| Formula | System | Functional | Remark | Result |
|---|---|---|---|---|
| amorphous InGaZnO4 of low density (5.24 g/cm³) | O atom (bonded to 2 Ga and 1 Zn; 3.50 Å from the defect) at an O vacancy holding one H (charge -1; as H on metal; the missing O was bonded to 1 In and 2 Zn; nearest metals Zn at 1.9 Å, In at 2.4 Å, Zn at 2.8 Å, Ga at 3.2 Å and Ga at 3.4 Å) | HSE06 on r2SCAN geometries | such values missed their lab check; a learned potential made the glass; metals trap two of the electrons, and in HSE06 such forms are almost never as stable as charge +1 | C_Q (e²qQ/h) of ¹⁷O 6.11 MHz |
| non-crystalline In–Ga–Zn oxide with [In]:[Ga]:[Zn] = 2:1:2 | O atom (bonded to 2 In, 1 Ga and 1 Zn; 3.84 Å from the defect) at an O vacancy (charge 0; the missing O was bonded to 1 In and 2 Ga; nearest metals Ga at 1.2 Å, In at 1.9 Å, Ga at 2.1 Å, Ga at 3.3 Å and Zn at 3.4 Å) | HSE06 on r2SCAN geometries | such values missed their lab check; a learned potential made the glass; it may ionize in a larger cell | C_Q (e²qQ/h) of ¹⁷O 3.36 MHz |
| amorphous Ga2O3 | O atom (bonded to 3 Ga; 2.55 Å from the defect) (the lower in coupling of 2 such) at an O vacancy holding one H (charge -1; as H on metal; the missing O was bonded to 3 Ga; nearest metals Ga at 1.6 Å, Ga at 1.9 Å, Ga at 2.4 Å, Ga at 3.2 Å and Ga at 3.5 Å) | LAK on r2SCAN geometries | such values missed their lab check; a learned potential made the glass; metals trap two of the electrons, and in HSE06 such forms are almost never as stable as charge +1 | C_Q (e²qQ/h) of ¹⁷O 5.59 MHz |
| non-crystalline In–Ga–Zn oxide with [In]:[Ga]:[Zn] = 1:1:2 | O atom (bonded to 1 Ga and 3 Zn at 1.83 to 2.00 Å), melt-quench model no. 3, without defects | LAK on r2SCAN geometries | such values missed their lab check; a learned potential made the glass | C_Q (e²qQ/h) of ¹⁷O 3.15 MHz |
| a-In-Ga-O (cation ratio In:Ga = 3:1) | O atom (bonded to 3 In; 3.35 Å from the defect) at an O vacancy holding one H (charge -1; as H on metal; the missing O was bonded to 3 In and 1 Ga; nearest metals Ga at 1.6 Å, In at 2.3 Å, In at 2.6 Å, In at 3.0 Å and In at 3.6 Å) | LAK on r2SCAN geometries | such values missed their lab check; a learned potential made the glass; it may ionize in a larger cell; metals trap two of the electrons, and in HSE06 such forms are almost never as stable as charge +1 | C_Q (e²qQ/h) of ¹⁷O 3.61 MHz |
| non-crystalline In–Ga–Zn oxide with [In]:[Ga]:[Zn] = 1:1:4 | O atom (bonded to 3 In; to 3 In and 1 Zn without the defect; 2.95 Å from the defect) at interstitial H (charge +1; as a hydroxyl; nearest metals In at 2.5 Å, Zn at 2.5 Å, Zn at 2.5 Å, Zn at 2.7 Å and In at 2.8 Å) | r²SCAN | such values missed their lab check; a learned potential made the glass; includes a lasting rearrangement of the glass | C_Q (e²qQ/h) of ¹⁷O 4.07 MHz; EFG asymmetry parameter η 0.22 |
| non-crystalline In–Ga–Zn oxide with [In]:[Ga]:[Zn] = 1:3:2 | O atom (bonded to 1 In, 1 Ga and 2 Zn; 3.68 Å from the defect) at an O vacancy holding two H (charge +2; as one H on metal and a hydroxyl; the missing O was bonded to 2 Ga and 1 Zn; nearest metals Ga at 1.7 Å, Zn at 1.9 Å, Ga at 2.5 Å, Ga at 3.1 Å and In at 3.5 Å) | r²SCAN | such values missed their lab check; a learned potential made the glass | C_Q (e²qQ/h) of ¹⁷O -2.04 MHz; EFG asymmetry parameter η 0.85 |
| amorphous In-Ga-Zn oxide (In:Ga:Zn = 1:3:6) | O atom (bonded to 1 In, 1 Ga and 2 Zn; 3.99 Å from the defect) at interstitial H (charge +1; as a hydroxyl; nearest metals Zn at 2.4 Å, Zn at 2.5 Å, Zn at 2.7 Å, Ga at 2.9 Å and In at 2.9 Å) | LAK on r2SCAN geometries | such values missed their lab check; a learned potential made the glass | C_Q (e²qQ/h) of ¹⁷O -3.02 MHz |
| non-crystalline In–Ga–Zn oxide with [In]:[Ga]:[Zn] = 3:1:2 | O atom (bonded to 1 In, 1 Ga and 1 Zn; 2.38 Å from the defect) at an O vacancy holding two H (charge 0; as two H on metals; the missing O was bonded to 2 In, 1 Ga and 1 Zn; nearest metals In at 2.1 Å, In at 2.1 Å, Ga at 2.3 Å, Zn at 2.8 Å and Ga at 3.3 Å) | LAK on r2SCAN geometries | such values missed their lab check; a learned potential made the glass; includes a lasting rearrangement of the glass | C_Q (e²qQ/h) of ¹⁷O 5.22 MHz |
| non-crystalline In–Ga–Zn oxide with [In]:[Ga]:[Zn] = 2:2:1 | O atom (bonded to 2 In and 1 Ga at 1.91 to 2.11 Å), melt-quench model no. 6, without defects | HSE06 on r2SCAN geometries | such values missed their lab check; a learned potential made the glass | C_Q (e²qQ/h) of ¹⁷O 5.39 MHz |